trigonal Au<sub>3</sub>KSeS (space group P3m1) was studied in r2SCAN+rVV10, where its field gradient Vzz (K) equals 0.76 ×10²¹ V/m², its field gradient's asymmetry (K) equals 0.00, its quadrupole coupling size (K) equals 1.10 MHz, its highest NQR line (K) equals 0.551 MHz, its field gradient Vzz (Se) equals 11.5 ×10²¹ V/m² and its field gradient's asymmetry (Se) equals 0.00.
orthorhombic Sn<sub>2</sub>Pd<sub>2</sub>NbSc (space group Pmn2<sub>1</sub>) was studied in r²SCAN, where its electron density of states mass equals 1.5 m_e, its effective density of conduction states at 300 K equals 4.7e+19 per cm³, its distance to the next conduction band equals 0.00 eV, its hole mass equals 0.91 m_e, its hole density of states mass equals 1.2 m_e and its effective density of valence states at 300 K equals 3.4e+19 per cm³.
Within r²SCAN, rhombohedral HfU<sub>3</sub>Cs<sub>2</sub>O<sub>12</sub> (space group R-3m) is found to have an electron effective mass of 20.00 electron masses.
Within r²SCAN, Ba2ZnRuO6 (space group Fm-3m) is found to have an interband ε2 (3 eV) of 6.1 and an interband ε2 (5 eV) of 4.9.
monoclinic RhF<sub>3</sub> (space group C2/c) was studied in r²SCAN, where its electron density of states mass equals 2.5 m_e, its effective density of conduction states at 300 K equals 9.9e+19 per cm³, its distance to the next conduction band equals 0.48 eV, its hole mass equals 3.0 m_e, its hole density of states mass equals 3.6 m_e and its effective density of valence states at 300 K equals 1.7e+20 per cm³.
NaCaNpCl6 (space group P-31c) was studied in r2SCAN+U, where its field gradient Vzz (Na) equals 0.107 ×10²¹ V/m², its field gradient's asymmetry (Na) equals 0.00, its quadrupole coupling size (Na) equals 0.270 MHz, its highest NQR line (Na) equals 0.135 MHz, its field gradient Vzz (Ca) equals 0.81 ×10²¹ V/m² and its field gradient's asymmetry (Ca) equals 0.00.
Within r²SCAN, ZnAl (space group Cm) (remark: metallic, and in good metals electrons carry most of the heat) is found to have an electronic thermal conductivity by Wiedemann Franz at 300 K of 170 W/(m K), a bulk over shear modulus of 2.83, a longitudinal sound speed of 5.11 km/s, a transverse sound speed of 2.51 km/s, a mean sound speed of 2.82 km/s, a Debye temperature of 338 K and a minimum lattice thermal conductivity of 0.92 W/(m K).
Within r²SCAN, Ni8Ge2B3 (space group Pmmn) is found to have a field gradient Vzz (Ge) of 10.2 ×10²¹ V/m², a field gradient's asymmetry (Ge) of 0.15, a quadrupole coupling size (Ge) of 48.4 MHz and a highest NQR line (Ge) of 8.05 MHz.
cubic GaFe<sub>4</sub>Ta (space group F-43m) was studied in HSE, where its computed band gap equals 0.00 eV.
tetragonal ZnCd<sub>2</sub>MgSe<sub>4</sub> (space group I-4) was studied in r2SCAN+rVV10 shifted to the HSE06 gap, where its computed onset above band gap equals 0.03 eV, its onset of direct absorption at 10 per μm equals 3.47 eV, its direct absorption at 589 nm equals 0.00 per μm and its efficiency of an ideal solar cell 0.5 μm thick by direct absorption equals 16.8 %.
orthorhombic Ga<sub>3</sub>Ir<sub>3</sub>Ni (space group Cmmm) was studied in r²SCAN, where its states at the Fermi level per eV per atom of its element (Ni 3d) equals 1.21, its states at the Fermi level per eV per atom of its element (Ir 5d) equals 0.46, its states at the Fermi level per eV per atom of its element (Ga 4s) equals 0.020 and its states at the Fermi level per eV per atom of its element (Ga 4p) equals 0.15.
Within r²SCAN, hexagonal ZrHfAsP (space group P6<sub>3</sub>mc) is found to have a states at Fermi level with spin-orbit coupling of 0.25 per eV per atom.
monoclinic ThCu<sub>2</sub>Na<sub>2</sub>Se<sub>4</sub> (space group C2/m) was studied in r²SCAN, where its mean Bader basin volume (Na) equals 10.4 Å³, its mean Bader basin volume (Cu) equals 14.4 Å³, its mean Bader basin volume (Th) equals 21.2 Å³ and its mean Bader basin volume (Se) equals 34.8 Å³.
CsMo3O9 (space group C2/m) was studied in r2SCAN+U, where its distance to the next valence band of its spin equals 1.92 eV.
hexagonal Sr<sub>5</sub>As<sub>3</sub>O<sub>14</sub> (space group P6<sub>3</sub>/m) was studied in r²SCAN, where its magnetisation equals 0.036 T.
Cs2K3TlBr6 (space group C2/m) was studied in r2SCAN shifted to the HSE06 gap with spin–orbit coupling, where its refractive index at 589 nm (at 47° from c) equals 1.75, its refractive index at 589 nm (along b) equals 1.75 and its refractive index at 589 nm (at 33° from a) equals 1.77.
Within r2SCAN with spin–orbit coupling, trigonal AgYSe<sub>2</sub> (space group P-3m1) is found to have a valence spin splitting of 0.00 meV, a valence spin splitting coefficient α of 0.00 eV Å, a conduction spin splitting of 0.00 meV and a conduction spin splitting coefficient α of 0.00 eV Å.
Within r2SCAN+U, CsTl2CeBr6 (space group P21/c) is found to have a magnetisation of 0.028 T.
monoclinic Zn<sub>3</sub>SrGe<sub>2</sub> (space group C2/m) was studied in r²SCAN, where its absorption of a small sphere in water (400 to 700 nm) equals 9.5 μm²/μm³ and its absorption of a small sphere in water (700 to 1350 nm) equals 4.0 μm²/μm³.
Within r²SCAN, tetragonal Rh<sub>4</sub>ZrLa<sub>2</sub>As<sub>3</sub> (space group P-4m2) is found to have an interband ε2 (0.5 eV) of 40, an interband ε2 (0.75 eV) of 27, an interband ε2 (1 eV) of 21, an interband ε2 (1.25 eV) of 20, an interband ε2 (1.5 eV) of 18 and an interband ε2 (2 eV) of 18.
orthorhombic GeSF<sub>2</sub> (space group Pnna) was studied in r2SCAN+rVV10, where its formation energy equals -1.73 eV per atom.
Within r²SCAN, YTa3Se6 (space group P6322) is found to have a volume of 22.6 Å³ per atom.
Within r2SCAN+rVV10, orthorhombic C<sub>12</sub>H<sub>12</sub>DyNaO<sub>12</sub> (space group C222<sub>1</sub>) (remark: 4f levels left out) is found to have a gap slope with pressure of -104 meV/GPa, a computed gap slope with log volume of 3.85 eV, a computed least direct gap slope with log volume of 3.85 eV and a hydrostatic bulk modulus of 37.0 GPa.
Within r2SCAN+rVV10, TiTaTe4 (space group P-3m1) is found to have a states at the Fermi level per eV per atom of its element (Ti 3d) of 1.17, a states at the Fermi level per eV per atom of its element (Ta 5d) of 1.51, a states at the Fermi level per eV per atom of its element (Te 5s) of 0.012 and a states at the Fermi level per eV per atom of its element (Te 5p) of 0.19.
Within r2SCAN+rVV10, monoclinic NpTb<sub>2</sub>Rb<sub>2</sub>S<sub>6</sub> (space group C2/m) is found to have an electron density of states mass of 6.1 m_e, an effective density of conduction states at 300 K of 3.8e+20 per cm³, a distance to the next conduction band of its spin of 0.01 eV, a hole mass of 6.5 m_e, a hole density of states mass of 8.4 m_e and an effective density of valence states at 300 K of 6.1e+20 per cm³.
rhombohedral Y<sub>6</sub>Sr<sub>13</sub>F<sub>43</sub> (space group R3) was studied in HSE, where its computed least direct gap equals 2.00 eV.
tetragonal CuIrCaGe<sub>2</sub> (space group I-4m2) was studied in r²SCAN, where its colour CIELAB (L*) equals 68, its colour CIELAB (a*) equals 18, its colour CIELAB (b*) equals 7 and its colour CIELAB (C*) equals 19.
Within r²SCAN, orthorhombic Ir<sub>2</sub>Hf<sub>3</sub>Y (space group Pmc2<sub>1</sub>) is found to have a states at the Fermi level per eV per atom of its element (Y 4d) of 0.77, a states at the Fermi level per eV per atom of its element (Hf 5d) of 0.83 and a states at the Fermi level per eV per atom of its element (Ir 5d) of 0.23.
orthorhombic Y<sub>4</sub>SiTe<sub>3</sub> (space group Cmmm) was studied in r2SCAN+rVV10, where its absorption of a small sphere in water (400 to 700 nm) equals 16 μm²/μm³ and its absorption of a small sphere in water (700 to 1350 nm) equals 13 μm²/μm³.
CaPdPtGa2 (space group I-4m2) was studied in r²SCAN, where its interband ε2 (3 eV) equals 5.7 and its interband ε2 (5 eV) equals 6.0.
Within r2SCAN+U, monoclinic OsCuRaO<sub>5</sub> (space group C2/c) is found to have a states at Fermi level with spin-orbit coupling of 0.28 per eV per atom.
Zr2Ti3S2 (space group C2/m) was studied in r²SCAN, where its colour CIELAB (L*) equals 78, its colour CIELAB (a*) equals 1, its colour CIELAB (b*) equals 0.00 and its colour CIELAB (C*) equals 1.